amorphous InGaZnO4 of low density (5.53 g/cm³), O atom (bonded to 3 In and 1 Zn; 2.82 Å from the defect) at an O vacancy holding one H (charge -1; as H on metal; the missing O was bonded to 3 In and 1 Ga; nearest metals Ga at 2.0 Å, In at 2.2 Å, In at 2.3 Å, In at 2.7 Å and In at 3.0 Å) | LAK on r2SCAN geometries (remark: such values missed their lab check; a learned potential made the glass; metals trap two of the electrons, and in HSE06 such forms are almost never as stable as charge +1) | oxygen-17 quadrupolar coupling C_Q: 1.58 MHz